unsupported (100) nanosheet comprising 4 cationic layers of t-ZrO2 (P42/nmc), Miller indices referred to a 3.6 × 3.6 × 5.2 Å cell, clean surface
functional: PBEsol on r2SCAN+rVV10 geometries
remark: not checked against measurements; the film left that phase as it relaxed, and what it became depends on the search
surface excess energy per unit area relative to the parent crystal, averaged over both sides: 1.092 J m⁻²
ΔE_tot w.r.t. the bulk P21/c phase: 716.3 meV per cation
absolute vacuum-level difference between the two surfaces: 0.00 eV

isolated slab with 8 metal-atom layers built from bulk ferroelectric Pca21 Hf0.5Zr0.5O2 in the (011) orientation, c as the polar axis, Hf layers alternating with Zr layers, each surface carrying 3 adsorbed HCl per 37 Å²
functional: LDA on r2SCAN+rVV10 geometries
remark: not checked against measurements; includes the effect of the field from its faces' net charge; it may have no barrier to the lower form; only metastable
surface excess energy per unit area relative to the parent crystal and gaseous HCl at 0 K, averaged over both sides: -0.257 J m⁻²
E_form from bulk monoclinic P21/c and free molecular HCl at 0 K: -31.7 meV per cation

unsupported (001) nanosheet comprising 6 cationic layers of t-HfO2 (P42/nmc), hkl in the 3.6 × 3.6 × 5.2 Å cell setting, O → 2 Cl substitution at a coverage of 1 per 25 Å² on each surface
functional: r2SCAN+rVV10
remark: not checked against measurements; the film left that phase as it relaxed, and what it became depends on the search
area-normalized excess energy ΔE/2A (average of both faces, relative to the crystal and free HCl and H2O at 0 K): 0.885 J m⁻²
E_rel w.r.t. bulk monoclinic P21/c, HCl(g) and H2O(g) at 0 K: 361.8 meV per cation
reaction energy ΔE_r of the pristine film with HCl, releasing H2O, per O replaced by 2 Cl (negative if favourable): -1.411 eV
absolute vacuum-level difference between the two surfaces: 1.11 eV

free-standing (0001) film of 4 cation layers cut from hexagonal (P-3m1) La2O3, indexing cell 3.9 × 3.9 × 6.1 Å, surface cell 2×2, H2O coverage per face: 5 per 53 Å²
functional: LDA on r2SCAN+rVV10 geometries
remark: not checked against measurements; the film left that phase as it relaxed, and what it became depends on the search; the phase may yet survive in DFT
surface excess energy per unit area relative to the parent crystal and gaseous H2O at 0 K, averaged over both sides: -1.402 J m⁻²
energy relative to the bulk hexagonal (P-3m1) phase and free H2O at 0 K: -584.4 meV per cation